First-principles data

1. an O vacancy holding one H in amorphous In-Si oxide (In:Si = 5:1), mean over sites, Fermi level at the conduction band minimum, against ½O2 and ½H2: DFT-r2SCAN (remark: a learned potential made the glass; not checked against measurements) E^f (q = +1) 2.98 eV
2. CH₂OH adsorbed on Rh(211) with a precoverage of 9.4 CO nm⁻², surface cell area 1.07 nm²: r2SCAN+rVV10//rev-vdW-DF2 (remark: the same calculation in rev-vdW-DF2 missed its lab check on clean surfaces; the slab's lower magnetic state isn't used) E_f [CH₄(g)/H₂O(g)/H₂(g) reference] 1.32 eV, change in E_ads with respect to the pristine surface (positive = less strongly bound) 0.79 eV
3. CH₂ adsorbed on Si-terminated MnP-type RhSi(011) (axes b < a < c) precovered with 12.6 Si per nm², surface cell area 1.58 nm²: RPBE//rev-vdW-DF2 (remark: the same calculation in rev-vdW-DF2 missed its lab check on clean surfaces; the search may have missed a lower arrangement of the layer) E_form using CH₄ gas and H₂ gas as references 0.59 eV, change in E_ads with respect to the pristine surface (positive = less strongly bound) -0.74 eV
4. interstitial hydrogen near the interface between SiO₂ and Ge(001), position 1.0 Å into a-SiO₂ from interface 2, 1 O nearest neighbours at charge +1, 1 Ge nearest neighbours at charge -1, EF at the top of the Ge valence band, chemical potential set by H₂ molecules: HISS (remark: one site in one model; the H stays a proton, with its electrons on the stack's own atoms; not checked against measurements) defect formation energy E_f for q = 0 1.17 eV
5. cyclo[CH(SiCl2)CHCHCHCH] adsorbed on Mo/Si-terminated tetragonal MoSi2(110): rev-vdW-DF2 (remark: this method missed its lab check) energy of formation from HCl(g), SiH₄(g), CH₄(g) and H₂(g) 1.55 eV
6. SiH2CH3 adsorbed on Co/Si-terminated CoSi(100) precovered with 1.9 (Cp) per nm², 1.56 nm² cell: RPBE//rev-vdW-DF2 (remark: the same calculation in rev-vdW-DF2 missed its lab check on clean surfaces) E_f [CH₄(g)/SiH₄(g)/H₂(g) reference] -0.21 eV
7. TaBr adsorbed on Al-terminated Al₃Ta(110) precovered with 17.9 Ta per nm², surface cell area 1.4 nm²: RPBE//rev-vdW-DF2 (remark: the same calculation in rev-vdW-DF2 missed its lab check on clean surfaces) formation energy with Ta(s), HBr(g) and H₂(g) as reference states -2.10 eV, change in E_ads with respect to the pristine surface (positive = less strongly bound) -1.85 eV
8. interstitial hydrogen near the Si(001)/SiO₂ interface (model 2), 3.9 Å into the amorphous SiO2 from interface 1, bonded to 1 H at charge +1, bonded to 1 H at charge -1, Fermi level at the VBM of Si, against H2 molecules: HISS (remark: one site in one model; its rebonding leaves an atom further out short of a bond; the defect moves or rebonds away from this site; not checked against measurements) defect formation energy E_f for q = +1 -0.53 eV, defect formation energy E_f for q = 0 -0.19 eV, defect formation energy E_f for q = -1 1.02 eV
9. atomic H adsorbed on Ru(0001) precovered with 4.9 I per nm², 1.02 nm² cell: optB88-vdW//rev-vdW-DF2 (remark: the same calculation in rev-vdW-DF2 missed its lab check on clean surfaces) energy of formation from H₂(g) -0.30 eV, change in E_ads with respect to the pristine surface (positive = less strongly bound) 0.26 eV
10. SiHI2 adsorbed on Si-terminated tetragonal WSi2(112) precovered with 5.6 I per nm², 1.24 nm² cell: optB88-vdW//rev-vdW-DF2 (remark: the same calculation in rev-vdW-DF2 missed its lab check on clean surfaces; the surface itself rearranges; the layer rearranges into a higher form than its reference, and a lower one may exist; the layer has a lower arrangement that the search missed; may include a further rebuilding of the surface) E_f [HI(g)/SiH₄(g)/H₂(g) reference] -1.36 eV
11. CCCH₂CH₂CCCH₂CH₂ ring adsorbed on Ir(100): RPBE//rev-vdW-DF2 (remark: the same calculation in rev-vdW-DF2 missed its lab check) E_form using CH₄ gas and H₂ gas as references 8.89 eV
12. SiH₃SiH₂SiH₂ on PF₃-covered, Si-terminated NiSi₂(111) (PF₃ coverage 1.7 nm⁻²), surface cell area 1.15 nm²: rev-vdW-DF2 (remark: this method missed its lab check on clean surfaces; an adsorbed state may be short-lived) E_form using SiH₄ gas and H₂ gas as references -0.86 eV
13. NH2NH adsorbed on Mo(110) precovered with 1.7 C6H6 per nm², 1.75 nm² cell: rev-vdW-DF2 (remark: this method missed its lab check on clean surfaces) E_form using NH₃ gas and H₂ gas as references -0.09 eV
14. adsorbed Nb(CH₃) on the Si-terminated (101̄2) surface of NbSi₂ at a preadsorbed Si coverage of 9.8 atoms nm⁻², surface cell area 1.53 nm²: RPBE//rev-vdW-DF2 (remark: the same calculation in rev-vdW-DF2 missed its lab check on clean surfaces) formation energy with Nb(s), CH₄(g) and H₂(g) as reference states -0.21 eV, change in E_ads with respect to the pristine surface (positive = less strongly bound) -0.56 eV
15. SiH3 adsorbed on Si-terminated PtSi(011) (axes b < a < c) precovered with 10.1 F per nm², 1.58 nm² cell: r2SCAN+rVV10//rev-vdW-DF2 (remark: the same calculation in rev-vdW-DF2 missed its lab check on clean surfaces; the surface itself rearranges; the layer rearranges into a lower form than its reference; an adsorbed state may be short-lived; may include a further rebuilding of the surface) E_form using SiH₄ gas and H₂ gas as references -0.66 eV, change in E_ads with respect to the pristine surface (positive = less strongly bound) 0.39 eV
16. interstitial H near the interface of nitrided SiO2 on the polar faces of 4H-SiC, 0.2 Å into the amorphous SiO2 from interface 2, the C face, (000-1), of 4H-SiC against nitrided SiO2, bonded to 1 N at charge +1, bonded to 1 C at charge -1, Fermi level at the VBM of 4H-SiC, against H2 molecules: DFT-HSE06 (remark: one site in one model; includes a wider rearrangement of the stack; its rebonding leaves an atom further out short of a bond; not checked against measurements) defect formation energy E_f for q = 0 0.15 eV, defect formation energy E_f for q = -1 1.64 eV